Calculated properties

According to HSE06, monoclinic Mo$_{3}$Li$_{4}$O$_{11}$ [No. 5] has a theoretical E$_{g}$ (direct) of 4.97 eV.
According to r2SCAN, monoclinic NbSrS$_{2}$ [No. 15] has a cell volume per atom of 21.4 Å³/atom.
According to r2SCAN, orthorhombic CdPtSc [No. 63] has an E$_{form}$ of -0.88 eV atom⁻¹.
According to r2SCAN+U, NbVF7 [R3] has a theoretical energy band gap of 1.01 eV.
At the r2SCAN level, BaLaAgCuO4 [P4mm] shows a crystallographic density D$_{x}$ of 6.47 g cm⁻³, an energy above the convex hull of competing phases of 65 meV per atom and a cohesive energy of 5.09 eV atom⁻¹.
According to r2SCAN, rhombohedral Ga$_{5}$AgGd$_{3}$ [No. 155] has a rigidity modulus of 46 GPa and a Young's modulus of 115 GPa.
According to r2SCAN+rVV10, orthorhombic Ru$_{4}$CaP$_{4}$ [No. 65] has an E$_{form}$ of -0.77 eV atom⁻¹.
According to r2SCAN, trigonal HgPtCs$_{2}$ [No. 164] has a crystallographic density D$_{x}$ of 6.71 g cm⁻³, an energy above the convex hull of competing phases of -15 meV per atom, a cohesive energy of 2.13 eV atom⁻¹ and a DOS at E$_{F}$ of 0.35 per eV per atom.